Computed values

underdense amorphous InGaZnO4 of density 5.53 g/cm³, Zn atom (neighbours O at 1.89, 1.89 and 1.91 Å; nearest metal Ga at 2.99 Å; 2.59 Å from the defect) at an O vacancy (charge +2; the missing O was bonded to 2 In and 1 Zn; nearest metals In at 2.2 Å, In at 2.4 Å, Zn at 2.6 Å, Zn at 3.7 Å and Zn at 3.7 Å) / LAK ΔSCF on r²SCAN geometries (remark: not checked against measurements; a learned potential made the glass; without the cell's charged background, about 0.2 eV higher per unit of positive charge) / Zn 2p core-level shift (CLS) from the mean Zn binding energy in the pristine film 0.75 eV
silanol-terminated alpha-quartz SiO2(0001) (9.7 OH nm⁻², all geminal), ordered monolayer of the aminosilane C10H17NSi (O-H* + R-SiMe2(NMe2) → O-SiMe2R* + HNMe2, R = phenyl), coverage 2.44 molecules nm⁻², 2 per surface cell / BEEF-vdW on rev-vdW-DF2 geometries (remark: not checked against measurements) / average reaction energy per adsorbate (uncoated surface and gas as reference, negative = favourable) -0.67 eV